First-principles data

Task: estimate the HSE06 result for orthorhombic ZrPdGe (space group No. 62).
Answer: shear modulus (Hill average) 87.63 GPa, Young's modulus (Hill average) 222.8 GPa, Poisson's ratio (Hill average) 0.271, longitudinal speed of sound in a polycrystal 5.637 km/s, transverse speed of sound in a polycrystal 3.158 km/s and elastic Debye temperature 406.8 K

Task: estimate the PET-OMAD-S (machine-learned potential) result for orthorhombic Ag₂CdGeSSe₃ (space group No. 38).
Answer: shear modulus (Hill average) 15.45 GPa, Young's modulus (Hill average) 42.41 GPa, highest zone-centre vibration of the computed cell 331.0 cm⁻¹, energy relative to the Cm order 2.180 meV/atom, Poisson's ratio (Hill average) 0.373 and longitudinal speed of sound in a polycrystal 3.683 km/s

Q: What does PBEsol give for orthorhombic ordered Rb₂Zr₀.₅Ti₀.₅Bi₂ (space group No. 23)?
A: The shear modulus (Hill average) is 5.31 GPa, the Young's modulus (Hill average) is 14.31 GPa, the Poisson's ratio (Hill average) is 0.347, the longitudinal speed of sound in a polycrystal is 2.108 km/s and the transverse speed of sound in a polycrystal is 1.019 km/s.

Task: estimate the rev-vdW-DF2 result for triclinic AsI₂ (space group No. 2).
Answer: shear modulus (Hill average) 7.22 GPa, Young's modulus (Hill average) 17.85 GPa and Poisson's ratio (Hill average) 0.235

Q: What does PBEsol give for rhombohedral CsBiTe₂ (space group No. 160)?
A: The shear modulus (Hill average) is 13.74 GPa, the Young's modulus (Hill average) is 35.22 GPa, the elastic constant C11 is 41.38 GPa, the elastic constant C12 is 17.52 GPa and the elastic constant C13 is 19.04 GPa.

Q: What does MACE-MPA-0 (machine-learned potential) give for orthorhombic SrNi₃B (space group No. 74)?
A: The shear modulus (Hill average) is 43.99 GPa, the Young's modulus (Hill average) is 114.1 GPa, the Poisson's ratio (Hill average) is 0.297, the longitudinal speed of sound in a polycrystal is 5.031 km/s, the transverse speed of sound in a polycrystal is 2.704 km/s and the elastic Debye temperature is 363.2 K.

Task: estimate the MACE-MPA-0 (machine-learned potential) result for monoclinic Mg₂Ru₃O₈ (space group No. 12) (remark: doubtful: the cell is unstable against strain in DFT).
Answer: shear modulus (Hill average) 35.12 GPa, Young's modulus (Hill average) 95.04 GPa, Poisson's ratio (Hill average) 0.353, longitudinal speed of sound in a polycrystal 5.379 km/s, transverse speed of sound in a polycrystal 2.564 km/s and elastic Debye temperature 380.7 K

Task: estimate the PET-OMat-S (machine-learned potential) result for rhombohedral Ir₄ZnGa₃ (space group No. 166).
Answer: shear modulus (Hill average) 88.31 GPa, Young's modulus (Hill average) 232.8 GPa, elastic constant C11 328.9 GPa, elastic constant C12 154.9 GPa, elastic constant C13 155.5 GPa and elastic constant C33 327.6 GPa